DFT results

AMSET in r2SCAN with spin-orbit coupling run on ZnGa2GeO6 [R3], temperature: 300, carriers: electrons, doping: 19 finished: mobility of electrons at 300 K by AMSET = 282 cm²/(V s), Seebeck coefficient with 10¹⁹ electrons per cm³ at 300 K by AMSET = -107 μV/K, peak power factor with electrons at 300 K by AMSET = 3.7 μW/(cm K²)
AMSET in r2SCAN with spin-orbit coupling run on I-gold(I) bromide, temperature: 300, carriers: electrons, doping: 19 finished: mobility of electrons at 300 K by AMSET = 489 cm²/(V s), Seebeck coefficient with 10¹⁹ electrons per cm³ at 300 K by AMSET = -146 μV/K
AMSET in r2SCAN run on K2NiF4-type barium orthostannate, temperature: 300, carriers: electrons, doping: 19 finished: mobility of electrons at 300 K by AMSET = 52 cm²/(V s), Seebeck coefficient with 10¹⁹ electrons per cm³ at 300 K by AMSET = -149 μV/K, peak power factor with electrons at 300 K by AMSET = 3.1 μW/(cm K²)
AMSET (r2SCAN's bands fitted to HSE06's, with spin-orbit coupling) run on Be2GeO4 [P-1], temperature: 300, bands: hse06, carriers: electrons, doping: 19 finished: mobility of electrons at 300 K by AMSET = 148 cm²/(V s), mobility of electrons at 300 K by AMSET along the second-best axis = 148 cm²/(V s), share of polar phonons in the pure crystal's scattering of electrons at 300 K = 94 %, rate at which polar phonons scatter electrons in the pure crystal at 300 K = 22.7 per ps, mobility with 10¹⁹ electrons per cm³ at 300 K by AMSET = 64 cm²/(V s), conductivity with 10¹⁹ electrons per cm³ at 300 K by AMSET = 103 S/cm
AMSET (r2SCAN's bands fitted to HSE06's, with spin-orbit coupling) run on zinc-blende cadmium sulfide finished: mobility of electrons at 300 K by AMSET = 263 cm²/(V s), peak power factor with electrons at 300 K by AMSET = 4.8 μW/(cm K²), Seebeck coefficient with 10¹⁹ electrons per cm³ at 300 K by AMSET = -110 μV/K, conductivity with 10¹⁹ electrons per cm³ at 300 K by AMSET = 403 S/cm, peak figure of merit with electrons at 300 K for an assumed lattice = 0.12, mobility of electrons at 300 K by AMSET along the second-best axis = 263 cm²/(V s); vs experimental value: electron mobility = 20 cm²/(V s) (sphalerite)
AMSET (r2SCAN's bands fitted to HSE06's, with spin-orbit coupling) run on Ba3Mg4Cd2As6 [P31m], temperature: 300, bands: hse06, carriers: electrons, doping: 19 finished: mobility of electrons at 300 K by AMSET = 71 cm²/(V s), mobility of electrons at 300 K by AMSET along the second-best axis = 96 cm²/(V s), share of polar phonons in the pure crystal's scattering of electrons at 300 K = 98 %, rate at which polar phonons scatter electrons in the pure crystal at 300 K = 66.1 per ps, mobility with 10¹⁹ electrons per cm³ at 300 K by AMSET = 117 cm²/(V s), conductivity with 10¹⁹ electrons per cm³ at 300 K by AMSET = 188 S/cm
AMSET (r2SCAN's bands fitted to HSE06's, with spin-orbit coupling) run on defect chalcopyrite ZnGa2Te4 [I-4], temperature: 300, bands: hse06, carriers: electrons, doping: 19 finished: mobility of electrons at 300 K by AMSET = 142 cm²/(V s), mobility of electrons at 300 K by AMSET along the second-best axis = 126 cm²/(V s), share of polar phonons in the pure crystal's scattering of electrons at 300 K = 98 %, rate at which polar phonons scatter electrons in the pure crystal at 300 K = 28.1 per ps, mobility with 10¹⁹ electrons per cm³ at 300 K by AMSET = 156 cm²/(V s), conductivity with 10¹⁹ electrons per cm³ at 300 K by AMSET = 251 S/cm
AMSET without the carriers' screening of phonons (r2SCAN's bands fitted to HSE06's, with spin-orbit coupling) run on sulvanite-type Cu3VTe4 [P-43m], temperature: 300, bands: hse06, carriers: electrons, doping: 19 finished: mobility of electrons at 300 K by AMSET = 91 cm²/(V s), mobility of electrons at 300 K by AMSET along the second-best axis = 91 cm²/(V s), share of polar phonons in the pure crystal's scattering of electrons at 300 K = 93 %, rate at which polar phonons scatter electrons in the pure crystal at 300 K = 18.2 per ps, mobility with 10¹⁹ electrons per cm³ at 300 K by AMSET = 50 cm²/(V s), conductivity with 10¹⁹ electrons per cm³ at 300 K by AMSET = 80 S/cm
AMSET (r2SCAN's bands fitted to HSE06's, with spin-orbit coupling) run on RbCuPdTe5 [P21/m], temperature: 300, bands: hse06, carriers: electrons, doping: 19 finished: mobility of electrons at 300 K by AMSET = 21 cm²/(V s), mobility of electrons at 300 K by AMSET along the second-best axis = 19 cm²/(V s), share of polar phonons in the pure crystal's scattering of electrons at 300 K = 99 %, rate at which polar phonons scatter electrons in the pure crystal at 300 K = 98.2 per ps, mobility with 10¹⁹ electrons per cm³ at 300 K by AMSET = 41 cm²/(V s), conductivity with 10¹⁹ electrons per cm³ at 300 K by AMSET = 66 S/cm
AMSET in r2SCAN with spin-orbit coupling run on cinnabar-type mercury telluride, temperature: 300, carriers: electrons, doping: 19 finished: mobility of electrons at 300 K by AMSET = 86 cm²/(V s), Seebeck coefficient with 10¹⁹ electrons per cm³ at 300 K by AMSET = -252 μV/K; vs experimental value: HgTe (cubic, F-43m): electron mobility = 22000 cm²/(V s) (300 K)
AMSET (r2SCAN's bands fitted to HSE06's, with spin-orbit coupling) run on NbS2Cl2 [C2/m], temperature: 300, bands: hse06, carriers: electrons, doping: 19 finished: mobility of electrons at 300 K by AMSET = 12 cm²/(V s), mobility of electrons at 300 K by AMSET along the second-best axis = 10 cm²/(V s), share of polar phonons in the pure crystal's scattering of electrons at 300 K = 86 %, rate at which polar phonons scatter electrons in the pure crystal at 300 K = 75.5 per ps, mobility with 10¹⁹ electrons per cm³ at 300 K by AMSET = 7 cm²/(V s), conductivity with 10¹⁹ electrons per cm³ at 300 K by AMSET = 11 S/cm
AMSET (r2SCAN's bands fitted to HSE06's, with spin-orbit coupling) run on magnesium orthogermanate [P4122], temperature: 300, bands: hse06, carriers: electrons, doping: 19 finished: mobility of electrons at 300 K by AMSET = 249 cm²/(V s), mobility of electrons at 300 K by AMSET along the second-best axis = 253 cm²/(V s), share of polar phonons in the pure crystal's scattering of electrons at 300 K = 93 %, rate at which polar phonons scatter electrons in the pure crystal at 300 K = 18.0 per ps, mobility with 10¹⁹ electrons per cm³ at 300 K by AMSET = 112 cm²/(V s), conductivity with 10¹⁹ electrons per cm³ at 300 K by AMSET = 179 S/cm
AMSET in r2SCAN with spin-orbit coupling run on Li2Hg2Te3 [Imm2], temperature: 300, carriers: electrons, doping: 19 finished: mobility of electrons at 300 K by AMSET = 289 cm²/(V s), Seebeck coefficient with 10¹⁹ electrons per cm³ at 300 K by AMSET = -78 μV/K, peak power factor with electrons at 300 K by AMSET = 4.9 μW/(cm K²)
AMSET (r2SCAN's bands fitted to HSE06's, with spin-orbit coupling) run on Ba2Mg2SnN4 [Ibam], temperature: 300, bands: hse06, carriers: electrons, doping: 19 finished: mobility of electrons at 300 K by AMSET = 45 cm²/(V s), mobility of electrons at 300 K by AMSET along the second-best axis = 43 cm²/(V s), share of polar phonons in the pure crystal's scattering of electrons at 300 K = 100 %, rate at which polar phonons scatter electrons in the pure crystal at 300 K = 121.1 per ps, mobility with 10¹⁹ electrons per cm³ at 300 K by AMSET = 114 cm²/(V s), conductivity with 10¹⁹ electrons per cm³ at 300 K by AMSET = 183 S/cm